First-principles data

* β-ZrF4(100) slab, reaction ZrI3* + F* + HI(g) → ZrI4* + HF(g) at a top Zr atom (originally bonded to 6 F), A = 1.54 nm² per surface cell: ωB97M-V//r2SCAN+rVV10 (remark: not checked against measurements) ΔE_uptake of the ligand 1.23 eV
* a free-standing (101) film of 6 cation layers cut from tetragonal (P42/nmc) HfO2, indexed on a 3.6 × 3.6 × 5.2 Å cell, bare, doped with 2 Sm for Hf and 1 O vacancy per 45 Å² cell, dopants in the second cation layer: LDA on r2SCAN+rVV10 geometries (remark: not checked against measurements; the doped film is only metastable) solution energy (taking up bixbyite Sm2O3 and giving off monoclinic HfO2) -0.724 eV per Sm, change in vacuum-level offset upon doping (face nearer the dopants minus far face) -1.19 eV
* amorphous Ta2O5, reaction Ta-O + NH3 → Ta-NH2 + H-O of one molecule with one Ta-O bond, at one 1.92 Å bond picked for a low product, with the attacked Ta bonded to 5 O, and the leaving O to 2 Ta at an angle of 153° to the bond, in the product: r2SCAN+rVV10 (remark: a learned potential made the glass; other bonds change too; the attacked bond doesn't fully break) net atomic charge on the attacked Ta (Bader) 2.97 e, Bader charge on the leaving O atom -1.29 e, Bader charge of the nitrogen from the molecule -1.40 e, Bader charge on the transferred H atom 0.65 e
* a-GaZnO (Ga:Zn = 1:1), Ga atom (neighbours O at 1.81, 1.84 and 1.85 Å; nearest metal Ga at 3.03 Å; 1.92 Å from the defect) at an O vacancy (charge +1; the missing O was bonded to 2 Ga and 1 Zn; nearest metals Ga at 1.9 Å, Ga at 1.9 Å, Ga at 3.5 Å, Ga at 3.6 Å and Zn at 3.6 Å): r²SCAN (remark: not checked against measurements; a learned potential made the glass; the structure isn't a minimum in HSE06; this method's Ga and In couplings were 30 to 70% too small in two measured radicals; the isotropic part lacks core polarization; this form is never the stable one in HSE06) isotropic ⁶⁹Ga hyperfine interaction A_iso 574 MHz, smallest-magnitude principal value of the ⁶⁹Ga hyperfine tensor 534 MHz, principal value of A(⁶⁹Ga) with the second-largest magnitude 540 MHz, largest-magnitude principal value of the ⁶⁹Ga hyperfine tensor 650 MHz
* c-BAs, Ge substituting for As, charge state -1, free-carrier scattering neglected, defect concentration 1 × 10²⁰ cm⁻³: PBEsol (partly with r2SCAN force constants) + T-matrix and Boltzmann transport (remark: the same calculation in r2SCAN missed its lab check on dopants that give free carriers; the change in the bonds probably reaches beyond the atoms calculated) relative lowering of the 300 K lattice thermal conductivity 38 %, Δ(1/κ) at 300 K 0.49 m K/kW
* antipolar orthorhombic (Pbca) Hf0.5Zr0.5O2 with Ga on 6.25% of the cation sites and compensating vacancies on 1.56% of the O sites, clamped to the polar phase's (001) plane at +1% biaxial strain, in its own lowest orientation, one quasi-random Hf15Zr15Ga2O63 cell: GGA-PBEsol (remark: not checked against measurements) calculated band gap Eg (counting any defect levels) 3.62 eV
* amorphous multicomponent oxide with In, Ga and Zn cations in a mole ratio of 2:1:1, In atom (bonded to 6 O; 3.38 Å from the defect) at interstitial H (charge -1; as H on metal; nearest metals In at 1.8 Å, Zn at 1.9 Å, Zn at 1.9 Å, Zn at 2.3 Å and Ga at 3.2 Å): r²SCAN (remark: not checked against measurements; a learned potential made the glass; usually not the lowest form at this charge; without the cell's charged background, about 0.2 eV higher per unit of positive charge; with the core hole its sign may differ) initial-state indium 1s core-electron binding energy minus its mean value in the film without defects -0.02 eV, initial-state In 1s core-level binding energy shift relative to the same atom in the defect-free structure -0.11 eV
* oxygen vacancy (V_O) in low-density amorphous InGaZnO4 (ρ = 4.75 g/cm³): HISS (remark: a learned potential made the glass; not checked against measurements) σ over samples of E(+2/0), each charge state at its most stable site 0.10 eV
* elementary step IrO(acac)* → O* + Ir(acac)* over Ir(111), acac: acetylacetonate: optB88-vdW//rev-vdW-DF2 (remark: this method puts whole depositions too far uphill) reaction energy with each species adsorbed separately 0.02 eV
* aq. Br2 oxidation of GeH2(OH)-SGeH3 (Ge-S bond, GeS2 cluster model), 3 more waters included explicitly, 1 mol dm⁻³ etchant, oxidation proceeds stepwise: ωB97M-V/SMD//B3LYP-D4 (remark: this method missed its lab check; no saddle was found, so a constrained structure stands in for it) electronic energy change from the separated reactants to the first transition state (forming the S-Br bond) -32.7 kJ/mol, electronic energy of the fourth transition state relative to the separated reactants (Br-Br breaks) -94.6 kJ/mol
* bare TiN(100), reaction W(CO)6 → W(CO)5* + CO*, 1.16 nm² cell, gas at 10 Pa: transition-state theory on r2SCAN+rVV10 (remark: this method missed its lab check on sticking probabilities; the product can fall back, so it assumes a further step that takes 1 s) common logarithm of the net per-site reaction rate in s⁻¹ at 150 °C, competition from other reactions ignored 1.3, common logarithm of the net per-site reaction rate in s⁻¹ at 250 °C, competition from other reactions ignored 1.1, common logarithm of the net per-site reaction rate in s⁻¹ at 350 °C, competition from other reactions ignored -0.8, common logarithm of the net per-site reaction rate in s⁻¹ at 450 °C, competition from other reactions ignored -2.7
* α-cristobalite SiO2(101) with 4.9 single silanols per nm², C atom (in a molecule with no bond to the surface; bonded to 2 O and C) of intact adsorbed tBuCOOH, coverage 0.61 per nm²: HSE06 ΔSCF on r2SCAN+rVV10 geometries (remark: not checked against measurements) core-level C 1s binding-energy shift (relative to C bonded to 2 O and C in gaseous tBuCOOH) 0.16 eV
* CH3CH2CH2(a) → CH3CHCH2(a) + H(a) on CoSi(100)-Co/Si: optB88-vdW//rev-vdW-DF2 (remark: the same calculation in rev-vdW-DF2 missed its lab check) activation barrier relative to the adsorbed reactant 0.77 eV
* amorphous multicomponent oxide with In, Ga and Zn cations in a mole ratio of 1:1:4, O atom (bonded to 2 In and 2 Zn; 2.60 Å from the defect) at an O vacancy holding one H (charge +1; as H on metal; the missing O was bonded to 1 In, 1 Ga and 1 Zn; nearest metals In at 1.8 Å, Zn at 2.5 Å, Ga at 2.6 Å, In at 3.2 Å and Zn at 3.4 Å): r²SCAN (remark: not checked against measurements; a learned potential made the glass; without the cell's charged background, about 0.2 eV higher per unit of positive charge; with the core hole its sign may differ) initial-state oxygen 1s core-electron binding energy minus its mean value in the film without defects 0.34 eV, initial-state O 1s core-level binding energy shift relative to the same atom in the defect-free structure 0.22 eV
* reaction W((CH3)3CN)2(N(CH3)2)* → W((CH3)3CN)(N(CH3)2)* + (CH3)3CN* on W(110): rev-vdW-DF2 (remark: this method missed its lab check) activation barrier relative to the adsorbed reactant 1.01 eV
* adsorbed layer of atomic fluorine on TiSi2(131) (C54 phase, Si/Ti-terminated, cell axes a < b < c), lateral cell area: 1.11 nm²: harmonic free energies on RPBE//rev-vdW-DF2 (remark: not checked against measurements; rough, and ignores reactions; a lower bound, as no denser layer was counted) equilibrium adlayer density at 200 °C in 10 Pa F2 18.1 per nm², equilibrium adlayer density at 300 °C in 10 Pa F2 18.1 per nm², equilibrium adlayer density at 400 °C in 10 Pa F2 18.1 per nm²